DFT results

formula & method & remark & result \\
\hline
reaction SiI4* → SiI3* + I* on Si-terminated ZrSi2(021) (axes c < a < b) & r2SCAN+rVV10//rev-vdW-DF2 & not checked against measurements & reaction energy (each species adsorbed separately) -1.39 eV \\
the gas-phase dissociative ionization e⁻ + MoO2HCl → Mo(O)HCl⁺ (rearranged) + O + 2 e⁻ & r2SCAN-D4//ωB97X-D3(BJ) & not checked against measurements & thermochemical threshold energy at 0 K 15.09 eV \\